orthorhombic NaIn4P3TeS [#44], temperature: 300 by Boltzmann equation in PET-MAD, on a structure that the potential relaxed and DFT didn't -> off-diagonal share of the lattice thermal conductivity at room temperature in an MLIP-based BTE calculation 0.77 %, 4ph share of the total scattering rate of heat-carrying phonons at room temperature (phonon BTE with an ML potential) 17.7 %, phonon mean free path at which the normalized cumulative κ_L reaches 0.5 (BTE with an MLFF, T = 300 K) 46.9 nm, κ_L along a at room temperature (MLIP, BTE) 9.11 W m-1 K-1, lattice thermal conductivity κ_b at room temperature from BTE calculations with an ML potential 10.00 W m-1 K-1, c-axis κ_lat at room temperature from Boltzmann transport with a machine-learned force field 1.59 W m-1 K-1
monoclinic Ba3C4N2 [#14], temperature: 300 by Boltzmann equation in PET-MAD, on a structure that the potential relaxed and DFT didn't -> off-diagonal share of the lattice thermal conductivity at room temperature in an MLIP-based BTE calculation 11.10 %, 4ph share of the total scattering rate of heat-carrying phonons at room temperature (phonon BTE with an ML potential) 18.6 %, phonon mean free path at which the normalized cumulative κ_L reaches 0.5 (BTE with an MLFF, T = 300 K) 21.5 nm, κ_L along a at room temperature (MLIP, BTE) 2.03 W m-1 K-1, lattice thermal conductivity κ_b at room temperature from BTE calculations with an ML potential 1.76 W m-1 K-1, c-axis κ_lat at room temperature from Boltzmann transport with a machine-learned force field 2.10 W m-1 K-1
BiAsSe2S [R3m] by HSE06 with spin-orbit coupling -> proportion of conduction band edge spin polarization along one axis, HSE06 hybrid functional 50 %, CBM spin splitting (HSE06) 102 meV, bandgap calculated using HSE06 with SOC 0.32 eV, single-axis spin fraction at the valence band edge in HSE06 50 %, VBM spin splitting (HSE06) 120 meV, coefficient of the k-linear term in the valence-band-edge spin splitting calculated with HSE06 1.87 eV Å
rhombohedral GaCr(BO3)2 [#148] by r²SCAN -> ρ_calc 4.61 g/cm^3, E_hull (compound itself excluded from the hull) 1 meV/atom, E_coh per atom 6.01 eV per atom